Simulation summary

formula, space group, case, functional, remark, result
C1 Fe7 In1 N1, F4̄3m, -, LAK, -, density of states within about 0.4 eV of the Fermi level 0.591 states/eV per atom; spin polarisation near the Fermi level -67.61 %; largest spin moment on one atom 3.193 μB; energy of mixing from Fe7InN2 and Fe7InC2 in the Fm-3m structure -15.94 meV/atom
Ta₂Co₂AlSb (tantalum cobalt aluminum antimonide), I4̄2d, -, LDA (VWN), doubtful, mean electron effective mass 1.18 m_e
Rb2NaIrCl6, P-3m1, "(11-20) surface, 7.0 Å film", BLYP, -, calculated smallest direct gap 2.246 eV
Cu1 Sb1 Te1, Pnma, "(110) surface, thickness t = 8.2 Å", HSE06 hybrid DFT, -, ionization energy 5.2 eV
La₂Cu₆P₃ (lanthanum copper phosphide), P6̄2m, "(101̄0) surface, thickness t = 12.4 Å", r2SCAN+SOC, -, work function 2.7 eV
BaCaCdAs2, Cmc21, -, HISS, -, calculated band gap 1.6 eV
HfPtNiZn, F-43m, "neutral Pt vacancy, 32-atom cell, from the pure elements", BEEF-vdW, doubtful: it includes the strain energy of another functional's geometry, formation energy 1.9 eV
Mg₃Nb₆O₁₁ (magnesium niobium oxide), P3̄m1, "copper-on-magnesium substitution (4-fold site), on 1 of 6 sublattice sites", DFT (PBEsol), doubtful, net spin moment of the cell 0.350 μB; largest spin moment on one atom 0.063 μB